Computed values

| crystal | symmetry | system | functional | remark | result |
|---|---|---|---|---|---|
| single Ar atom inserted into amorphous Ti37Al27C36 | - | in one cell, at the most stable site, with nearby atoms Al 2.62, Ti 2.66, Ti 2.72, Ti 2.80, C 2.81, C 2.97, C 2.97 Å away | r2SCAN | a most stable site has a host atom moved to another place, and a lower one may have been missed; a learned potential made the glass | atoms-in-molecules (AIM) net charge on the Ar atom -0.19 e; estimated argon partial volume v_Ar 18.2 Å^3; largest displacement of any host atom (here Ti) 4.55 Å |
| TiSi | Pnma | Ar trapped at a vacancy of Ti, Ar next to 7 Si and 4 Ti | r2SCAN | - | QTAIM atomic charge q(Ar) -0.25 e; Bader atomic volume of argon 15.6 Å^3 |